DFT results

DFT (r2SCAN) gives He at a vacancy trap site in copper (Cu) (space group Fm-3m) (He at a site neighboring 12 Cu) a shortest He-Cu interatomic distance of 2.56 Å and a distance from He to the nearest ideal Cu lattice site (vacant) of 0.00 Å.